Computed values

Crystal  Space group  System  Theory  Remark  Result  lab value
Co4TaGe5  P4/mmm  -  r2SCAN meta-GGA  doubtful: the cell is unstable against strain in DFT  stiffness matrix element C11 258.9 GPa; stiffness matrix element C12 113.2 GPa; stiffness matrix element C13 131.8 GPa; stiffness matrix element C33 238.5 GPa; stiffness matrix element C44 23.85 GPa  -
Ni2Fe2Mn3  Imm2  P = 15 GPa  HSE06 hybrid DFT  -  mean density of states in a window of roughly ±0.2 eV centred on E_F 0.262 states/eV per atom; spin polarization P close to the Fermi level -30.68 %; largest atomic spin magnetic moment 3.607 μ_B  -
BaScPd2Sb2  P-3m1  -  r2SCAN meta-GGA  -  mean density of states in a window of roughly ±0.2 eV centred on E_F 0.380 states/eV per atom  -
RbAlS2  P42/m  -  r2SCAN meta-GGA  -  formation energy per atom -1.49 eV/atom  -
Ni2Co4Al3  P-3m1  -  r2SCAN meta-GGA  -  formation energy per atom -0.22 eV/atom  -
VMnSc2O6  R3  -  r2SCAN meta-GGA  -  net magnetic moment μ 0.60 μ_B/atom  -
RhMn4La2B4  Fmmm  -  r2SCAN meta-GGA  -  formation energy per atom -0.34 eV/atom  -
W2Re2S3Te5  P3m1  -  vdW-DF-cx  -  mean density of states in a window of roughly ±0.4 eV centred on E_F 0.441 states/eV per atom; spin polarization P close to the Fermi level 4.40 %; largest atomic spin magnetic moment 0.221 μ_B  -
TiHf3C2S2  P-3m1  ε_biax = +2.4% in the (0001) plane, all other strains zero  r2SCAN meta-GGA  -  average distance from each atom to its closest neighbor 2.381 Å; minimum first-shell distance around Ti 2.236 Å; longest Ti–neighbour distance in the first coordination sphere 2.236 Å  -
In4Pt3IrSr2  P-4m2  -  r2SCAN meta-GGA  -  volumetric mass density 10.21 g/cm3; average distance from each atom to its closest neighbor 2.829 Å; a 4.550 Å; lattice constant c 11.09 Å; mean distance between the In site and its first-shell neighbors 2.691 Å  -
Sn3Hg5  P4/mmm  -  r2SCAN meta-GGA  -  volume per atom 25.4 Å3/atom  -
SnGaZn2  Pmma  -  DFT (PBEsol)  doubtful  mean density of states in a window of roughly ±0.2 eV centred on E_F 0.351 states/eV per atom  -
SnSc3  Pm-3m  -  HSEsol  -  stiffness matrix element C44 43.61 GPa; ν_VRH 0.414; polycrystalline longitudinal sound velocity 4.442 km/s; polycrystalline transverse sound velocity 1.705 km/s; Debye temperature from elastic constants 204.2 K  -
MoNbSi2C4  P3m1  ordering with P3m1 symmetry, 10% of pairs unlike  r2SCAN meta-GGA  -  volumetric mass density 5.111 g/cm3; average distance from each atom to its closest neighbor 1.947 Å; a 3.170 Å; lattice constant c 21.88 Å  -
ZrHfSnS6  P3m1  -  BEEF-vdW  -  B_0 27 GPa  -
In3Ag3Y3SrBa2  Imm2  -  r2SCAN meta-GGA  -  volume per atom 29.7 Å3/atom  -
SnGe4C  Cm  -  PET-OMAD-S (machine-learned potential)  without LO-TO splitting  highest-frequency Γ mode without LO–TO splitting 593 1/cm  -
SrAsP2  P-1  at the lattice parameters of BaAsP2  r2SCAN meta-GGA  -  Debye temperature from elastic constants 248.1 K  -
PbAg7  Fm-3m  -  EAM (force field)  -  B_0 84 GPa  -
Mo3Nb7  C2/m  -  BEEF-vdW  -  mean density of states in a window of roughly ±0.2 eV centred on E_F 0.941 states/eV per atom  -
stannite ZnCu2GeTe4  -  +0.5% (110) biaxial strain  r2SCAN meta-GGA  -  ΔE vs. the undeformed cell 0.392 meV per atom; average in-plane stress (tensile positive) 0.500 GPa  -
InS  P63/mmc  at 8 GPa  PBEsol+D3(BJ)  -  calculated electronic band gap 1.10 eV  InS (orthorhombic, Pnnm) at ambient pressure: band gap = 1.9 eV
Co4V3ZrGe4  Pm  at the lattice parameters of V3WCo4Ge4  HSE06 hybrid DFT  -  calculated electronic band gap 0.00 eV  -
SnHfS2Se2  P-3m1  -  r2SCAN+D3(BJ)  -  hole eff. mass (directional harmonic avg.) 0.353 m₀  -